Relaxed structures from a DFT study of Te on Se's site in MgZnSe2 (P-4m2)

They can include metastable forms and reference structures, such as a clean host or a free molecule. Learned potentials proposed many of the starting structures, and made any amorphous part.

A periodic cell (Mg12Se23TeZn12, charge +3, net moment 1 μB), relaxed in HSE06 with forces of up to 0.11 eV/Å left:
48
Lattice="-4.0806 -8.1612 -5.8158 4.0806 -8.1612 5.8158 -8.1612 4.0806 5.8158" pbc="T T T"
Zn -6.44 -5.996 -2.818
Se -6.11 -8.049 -1.524
Se -2.042 -4.128 -1.476
Se -6.127 -4.022 -1.485
Se -1.907 -8.304 -1.329
Se -1.902 -12.667 -1.111
Mg -4.118 -8.19 0.03
Mg -4.097 -4.097 0.032
Mg -8.115 -4.195 0.067
Mg 0.019 -3.99 0.061
Mg 0.148 -8.085 0.344
Te -0.598 -13.703 0.827
Se -0.02 -10.443 1.425
Se -4.087 -10.212 1.523
Se -3.931 -6.141 1.489
Se -8.107 -2.127 1.534
Se -0.102 -1.85 1.493
Se -4.092 -2.093 1.573
Se -8.105 -6.242 1.704
Se 0.063 -5.971 1.659
Zn -10.257 -5.565 2.483
Zn -6.094 -10.246 2.924
Zn -2.055 -10.184 2.871
Zn -5.777 -6.213 2.973
Zn -1.992 -6.109 3.009
Zn -6.084 -2.128 2.974
Zn -2.119 -1.96 2.99
Zn -9.586 -2.113 3.371
Se 1.907 -8.364 4.216
Se -6.028 -12.305 4.306
Se -6.141 -8.22 4.337
Se -2.068 -8.191 4.282
Se -2.018 -4.026 4.303
Se -6.167 -4.207 4.381
Se -6.131 -0.085 4.364
Mg -8.179 -6.734 4.624
Mg -0.071 -8.266 5.827
Mg -4.088 -8.211 5.836
Mg -4.048 -4.133 5.837
Mg -4.078 -0.07 5.847
Mg -0.122 -4.126 5.949
Se -4.065 -6.182 7.331
Se -0.156 -6.223 7.331
Se -4.042 -2.103 7.366
Zn -6.111 -6.294 8.598
Zn -6.035 -2.254 8.722
Zn -2.117 -6.225 8.802
Mg -4.121 -4.124 11.318

A periodic cell (Mg12Se23TeZn12, charge +4), relaxed in DD-RSH-CAM with forces of up to 0.14 eV/Å left:
48
Lattice="-4.0806 -8.1612 -5.8158 4.0806 -8.1612 5.8158 -8.1612 4.0806 5.8158" pbc="T T T"
Zn -6.468 -5.943 -2.804
Se -6.078 -8.021 -1.54
Se -2.036 -4.188 -1.404
Se -6.146 -4.019 -1.396
Se -1.894 -8.393 -1.345
Se -1.871 -12.482 -1.148
Mg -4.107 -8.225 0.01
Mg -8.152 -4.172 0.093
Mg -4.098 -4.073 0.065
Mg 0.042 -4.115 0.112
Te -0.519 -13.052 0.931
Se -3.829 -6.158 1.403
Se -0.08 -10.604 1.521
Se -4.108 -10.223 1.515
Se -8.146 -2.109 1.526
Se -0.133 -1.985 1.522
Se -8.069 -6.24 1.646
Se -4.117 -2.095 1.597
Se 0.104 -6.063 1.721
Zn -10.257 -5.637 2.416
Zn -6.127 -10.217 2.92
Zn -5.661 -6.264 2.874
Zn -2.212 -10.184 3.018
Zn -1.992 -6.106 3.037
Zn -6.125 -2.118 2.976
Zn -2.161 -1.959 3.03
Zn -9.634 -2.159 3.353
Se 1.857 -8.368 4.226
Se -6.049 -12.282 4.324
Se -6.141 -8.163 4.306
Se -2.078 -8.169 4.343
Se -2.049 -4.032 4.332
Mg -8.105 -6.563 4.388
Se -6.171 -4.275 4.354
Se -6.14 -0.079 4.382
Mg -4.124 -8.195 5.844
Mg -4.053 -0.068 5.801
Mg -0.091 -8.274 5.879
Mg -4.07 -4.147 5.852
Mg -0.113 -4.113 5.914
Mg -8.019 -3.914 6.016
Se -4.078 -6.179 7.345
Se -0.129 -6.197 7.298
Se -4.041 -2.09 7.321
Zn -6.045 -6.366 8.701
Zn -2.077 -6.223 8.775
Zn -5.95 -2.229 8.775
Mg -4.139 -4.553 11.178

A periodic cell (Mg12Se23TeZn12, charge +3, net moment 1 μB), relaxed in DD-RSH-CAM with forces of up to 0.17 eV/Å left:
48
Lattice="-4.0806 -8.1612 -5.8158 4.0806 -8.1612 5.8158 -8.1612 4.0806 5.8158" pbc="T T T"
Zn -6.444 -5.998 -2.798
Se -6.11 -8.055 -1.501
Se -2.04 -4.124 -1.458
Se -6.122 -4.02 -1.462
Se -1.903 -8.327 -1.313
Se -1.904 -12.636 -1.113
Mg -4.112 -8.195 0.028
Mg -4.091 -4.094 0.032
Mg -8.106 -4.198 0.077
Mg 0.018 -3.989 0.061
Mg 0.145 -8.092 0.347
Te -0.594 -13.693 0.799
Se -0.023 -10.444 1.412
Se -4.089 -10.214 1.51
Se -3.918 -6.143 1.463
Se -8.123 -2.127 1.523
Se -0.114 -1.85 1.472
Se 0.062 -5.972 1.638
Se -4.096 -2.093 1.559
Se -8.098 -6.246 1.706
Zn -10.265 -5.567 2.476
Zn -6.094 -10.244 2.93
Zn -2.058 -10.187 2.874
Zn -5.766 -6.211 2.957
Zn -1.99 -6.11 3.008
Zn -6.089 -2.13 2.973
Zn -2.123 -1.962 2.989
Zn -9.595 -2.121 3.38
Se 1.905 -8.352 4.228
Se -6.019 -12.308 4.326
Se -2.073 -8.192 4.297
Se -2.022 -4.028 4.317
Se -6.146 -8.211 4.35
Se -6.175 -4.213 4.393
Se -6.129 -0.084 4.38
Mg -8.171 -6.725 4.632
Mg -0.075 -8.269 5.825
Mg -4.092 -8.211 5.837
Mg -4.053 -4.133 5.835
Mg -0.126 -4.125 5.949
Mg -4.078 -0.069 5.854
Se -4.065 -6.179 7.317
Se -0.141 -6.224 7.312
Se -4.038 -2.104 7.35
Zn -6.113 -6.292 8.6
Zn -6.035 -2.243 8.716
Zn -2.11 -6.226 8.795
Mg -4.118 -4.135 11.306

A periodic cell (Mg12Se23TeZn12, charge +2), relaxed in DD-RSH-CAM with forces of up to 0.13 eV/Å left:
48
Lattice="-4.0806 -8.1612 -5.8158 4.0806 -8.1612 5.8158 -8.1612 4.0806 5.8158" pbc="T T T"
Zn -6.578 -6.086 -2.555
Zn -1.927 -6.121 -2.212
Se -2.029 -12.248 -1.512
Se -6.109 -8.174 -1.491
Se -6.146 -4.007 -1.439
Se -1.989 -8.301 -1.312
Se -1.987 -3.939 -1.309
Mg -8.308 -4.099 -0.095
Mg -4.075 -12.202 -0.042
Mg -8.168 -8.139 0.028
Mg -4.103 -8.168 0.072
Mg -4.101 -4.077 0.064
Mg 0.059 -8.177 0.159
Mg 0.07 -4.083 0.155
Te 0.695 -14.29 1.304
Se -8.947 -2.011 1.309
Se -4.092 -10.224 1.499
Se -8.184 -6.057 1.457
Se -4.026 -6.108 1.501
Se -4.084 -2.016 1.516
Se 0.011 -10.24 1.587
Se 0.011 -6.13 1.591
Se 0.035 -2.013 1.572
Zn -6.174 -10.217 2.797
Zn -6.107 -6.06 2.767
Zn -2.081 -10.166 2.885
Zn -10.159 -6.132 2.914
Zn -2.024 -2.062 2.899
Zn -2.035 -6.131 2.966
Zn -5.694 -2.033 3.281
Se -6.113 -12.322 4.086
Se -6.153 -8.111 4.086
Se 2.059 -8.17 4.307
Se -6.175 -4.121 4.314
Se -2.058 -4.071 4.318
Se -6.147 0.061 4.318
Se -2.069 -8.191 4.351
Mg -8.096 -7.93 5.634
Mg -8.074 3.835 5.617
Mg -4.219 -8.098 5.656
Mg 0.015 -8.188 5.773
Mg -4.096 -4.126 5.806
Se 0.06 -6.128 7.229
Se -4.118 -6.186 7.267
Se -4.132 -2.058 7.251
Zn -2.033 -6.189 8.54
Zn -6.091 -6.116 8.722
Zn -6.081 -2.046 8.741

A periodic cell (Mg12Se23TeZn12, charge +1, net moment 1 μB), relaxed in DD-RSH-CAM:
48
Lattice="-4.0806 -8.1612 -5.8158 4.0806 -8.1612 5.8158 -8.1612 4.0806 5.8158" pbc="T T T"
Zn -6.326 -6.121 -2.778
Se -2.105 -12.24 -1.563
Se -6.133 -8.186 -1.471
Se -2.02 -8.185 -1.462
Se -6.133 -4.056 -1.473
Se -2.02 -4.043 -1.458
Mg -8.172 -8.164 0.027
Mg -4.083 -8.153 0.015
Mg -8.162 -4.076 0.034
Mg -4.084 -4.079 0.015
Se -0.02 -10.283 1.523
Se -4.076 -10.204 1.486
Se -8.147 -6.12 1.516
Se -4.064 -6.115 1.497
Se -0.012 -6.121 1.506
Se -8.094 -2.031 1.515
Se -4.071 -2.042 1.51
Se -0.004 -1.958 1.532
Te 0.004 -14.291 1.602
Zn -6.112 -10.204 2.87
Zn -2.084 -10.204 2.92
Zn -10.175 -6.09 2.891
Zn -6.089 -6.093 2.886
Zn -2.049 -6.123 2.914
Zn -6.079 -2.04 2.938
Zn -2.067 -2.044 2.926
Zn -9.992 -2.027 3.041
Se 1.968 -8.173 4.25
Se -6.058 -12.247 4.261
Se -6.05 -8.159 4.256
Se -2.04 -8.165 4.298
Se -6.111 -4.087 4.323
Se -2.041 -4.084 4.303
Se -6.116 0.007 4.328
Mg -8.155 -8.008 5.557
Mg -4.055 -8.159 5.821
Mg -0.024 -8.18 5.819
Mg -8.129 -4.096 5.835
Mg -4.069 -4.081 5.814
Mg -0.022 -4.079 5.818
Mg -8.134 0.018 5.84
Se -4.085 -6.12 7.314
Se -0.045 -6.13 7.296
Se -4.08 -2.049 7.324
Zn -6.109 -6.151 8.696
Zn -2.055 -6.149 8.708
Zn -6.123 -2.047 8.683
Mg -4.087 -4.232 11.377

A periodic cell (Mg12Se23TeZn12), relaxed in DD-RSH-CAM:
48
Lattice="-4.0806 -8.1612 -5.8158 4.0806 -8.1612 5.8158 -8.1612 4.0806 5.8158" pbc="T T T"
Zn -6.219 -6.119 -2.843
Se -2.071 -12.23 -1.544
Se -6.138 -8.177 -1.476
Se -2.011 -8.178 -1.475
Se -6.146 -4.06 -1.476
Se -2.013 -4.061 -1.478
Mg -4.078 -12.244 0.002
Mg -4.074 -8.158 -0.003
Mg -8.18 -4.068 0.025
Mg -4.076 -4.075 -0.011
Te 0.006 -14.279 1.48
Se -4.08 -10.201 1.496
Se -0.017 -10.183 1.508
Se -8.155 -6.116 1.51
Se -4.061 -6.112 1.489
Se 0 -6.123 1.515
Se 0 -2.059 1.512
Se -8.113 -2.031 1.523
Se -4.061 -2.042 1.504
Zn -6.119 -10.205 2.895
Zn -2.055 -10.202 2.912
Zn 2.025 -10.221 2.888
Zn -10.201 -6.103 2.894
Zn -6.095 -6.103 2.884
Zn -2.039 -6.121 2.913
Zn -6.081 -2.04 2.917
Zn -2.037 -2.038 2.916
Zn -10.098 -2.04 2.982
Se -6.094 -12.258 4.275
Se -2.045 -8.161 4.31
Se 2.005 -8.181 4.274
Se -6.086 -8.147 4.267
Se -6.108 -4.082 4.31
Se -2.036 -4.082 4.312
Se -6.116 0 4.316
Mg -8.16 -8.027 5.693
Mg -4.081 -8.167 5.818
Mg -0.003 -8.17 5.813
Mg -8.135 -4.071 5.832
Mg -4.073 -4.086 5.815
Mg -8.142 -0.012 5.836
Mg -4.091 -0.004 5.837
Se -4.097 -6.127 7.315
Se -0.032 -6.13 7.311
Se -4.084 -2.051 7.326
Zn -2.056 -6.14 8.706
Zn -6.119 -2.046 8.721
Mg -4.087 -4.213 11.516

A periodic cell (Mg12Se23TeZn12, charge +1, net moment 1 μB), relaxed in DD-RSH-CAM:
48
Lattice="-4.0806 -8.1612 -5.8158 4.0806 -8.1612 5.8158 -8.1612 4.0806 5.8158" pbc="T T T"
Zn -6.337 -6.121 -2.764
Se -2.117 -12.242 -1.59
Se -6.142 -8.182 -1.456
Se -6.15 -4.056 -1.457
Se -2.012 -8.185 -1.449
Se -2.018 -4.034 -1.437
Mg -8.181 -8.163 0.039
Mg -4.081 -8.149 0.015
Mg -4.092 -4.07 0.024
Mg -8.178 -4.067 0.055
Mg 0.026 -4.039 0.053
Se -0.017 -10.341 1.513
Se -4.069 -10.211 1.473
Se -8.148 -6.117 1.522
Se -4.066 -6.114 1.495
Se -0.017 -6.131 1.488
Se -8.102 -2.02 1.53
Se -4.084 -2.035 1.521
Se -0.011 -1.915 1.526
Te 0.004 -14.264 1.615
Zn -6.102 -10.205 2.855
Zn -2.081 -10.219 2.915
Zn -10.184 -6.075 2.888
Zn -6.086 -6.089 2.889
Zn -2.044 -6.128 2.908
Zn -2.072 -2.031 2.926
Zn -6.088 -2.034 2.958
Zn -9.986 -2.02 3.074
Se -6.041 -8.165 4.247
Se 1.955 -8.173 4.235
Se -6.059 -12.236 4.263
Se -2.038 -8.174 4.291
Se -6.114 -4.09 4.333
Se -2.035 -4.084 4.292
Se -6.124 0.017 4.341
Mg -8.162 -8.04 5.518
Mg -4.054 -8.161 5.822
Mg -0.026 -8.183 5.821
Mg -4.063 -4.085 5.806
Mg -0.017 -4.087 5.809
Mg -8.126 -4.131 5.854
Se -4.083 -6.121 7.31
Se -0.046 -6.13 7.297
Se -4.076 -2.057 7.315
Zn -6.108 -6.162 8.692
Zn -2.058 -6.145 8.711
Zn -6.13 -2.051 8.661
Mg -4.098 -4.202 11.362
